Calculated properties

r²SCAN+rVV10 run on α-NaFeO2-type KBiSe₂ finished: ΔE_f = -0.93 eV atom⁻¹